Calculated properties

At the GGA-PBEsol level, monoclinic CdAsO2Cl (space group P21/m) (same cell size and shape as CdSbO2Cl) (remark: without LO-TO splitting) shows an ω_max(Γ) of 614 cm⁻¹.
According to GGA-PBEsol, monoclinic Ni2CuAl5 (space group Pm) has a room-temperature resistivity of 13 μΩ·cm.